Computed values

With HSE06 hybrid DFT, we obtain for a (100)-oriented surface of RhWNb$_{6}$ [No. 139] (9.1 Å film) a WF of 4.39 eV.
With DFT (PBEsol), we obtain for a (101)-oriented surface of Bi$_{2}$Ti [No. 140] (8.9 Å film) a WF of 4.04 eV.
With HSE06 hybrid DFT, we obtain for the (11-20) surface of CdBiSb [P3m1] (12.8 Å film) a WF of 4.32 eV.
Calculations on a (100)-oriented surface of BiSnAg [No. 107] (6.7 Å film) with HSE06 hybrid DFT yield a WF of 4.08 eV.
With r2SCAN meta-GGA, we obtain for a (110)-oriented surface of HfSc$_{4}$Mg$_{3}$ [No. 123] (11.4 Å film) a WF of 3.44 eV.
Calculations on a (101)-oriented surface of Ni$_{5}$Fe$_{4}$Mn [No. 83] (8.9 Å film) with BLYP yield a WF of 3.53 eV.
With r2SCAN meta-GGA, we obtain for a (10-10)-oriented surface of In$_{6}$N$_{3}$PAs$_{2}$ [No. 157] (17.3 Å film) (remark: doubtful) a WF of 4.64 eV.
Calculations on a (010)-oriented surface of TlHg$_{2}$WF$_{6}$ [No. 71] (7.8 Å film) with HISS yield a WF of 4.38 eV.
With r2SCAN+D3(BJ), we obtain for a two-dimensional structure of Ti$_{2}$NbTe$_{6}$ [No. 12] (2 layers) a WF of 4.80 eV.
With r2SCAN meta-GGA, we obtain for the (001) surface of tetragonal CsO2 [I4/mmm] (7.1 Å film) a WF of 4.18 eV.
With HISS, we obtain for a (10-11)-oriented surface of Cu$_{3}$Si$_{2}$ [No. 166] (6.9 Å film) a WF of 4.41 eV.
With rVV10, we obtain for a two-dimensional structure of NiSe [No. 166] (2 layers) a WF of 4.85 eV.
With r2SCAN meta-GGA, we obtain for a (010)-oriented surface of CdAuCs$_{2}$O [No. 11] (7.3 Å film) a WF of 2.45 eV.
With r2SCAN meta-GGA, we obtain for a (110) film of MgScZr2 (about 9 Å thick, with Zn for the outermost Mg) a WF of 3.30 eV.
With optPBE-vdW, we obtain for the (10-10) surface of TiPd2In [P63/mmc] (11.4 Å film) a WF of 4.69 eV.
With DFT (PBEsol), we obtain for a (110)-oriented surface of IrNb$_{8}$ [No. 139] (13.7 Å film) a WF of 4.59 eV.
Calculations on a (100)-oriented surface of Cu$_{2}$CeSi$_{2}$ [No. 139] (6.0 Å film) with DFT (PBEsol) yield a WF of 4.04 eV.
With SOGGA, we obtain for a (001)-oriented surface of Co$_{2}$Fe [No. 12] (7.9 Å film) a WF of 4.31 eV.
With r2SCAN meta-GGA, we obtain for a (11-20)-oriented surface of Zr$_{4}$SiC$_{2}$P [No. 187] (5.0 Å film) a WF of 3.39 eV.
Calculations on the (100) surface of Sc3Pd7 [C2/m] (7.0 Å film) with DFT (PBEsol) yield a WF of 3.75 eV.
Calculations on a (10-10)-oriented surface of Ag$_{7}$Au$_{2}$ [No. 189] (13.7 Å film) with HSE12s (remark: doubtful) yield a WF of 4.39 eV.
Calculations on the (001) surface of V2Mo5 [C2/m] (6.8 Å film) with DFT (PBEsol) yield a WF of 3.84 eV.
Calculations on the (100) surface of IrCo7Ni2 [C2/m] (12.5 Å film) with r2SCAN meta-GGA yield a WF of 4.41 eV.
Calculations on a (001)-oriented surface of Ti$_{3}$Sc [No. 59] (20.9 Å film) with r2SCAN meta-GGA yield a WF of 3.42 eV.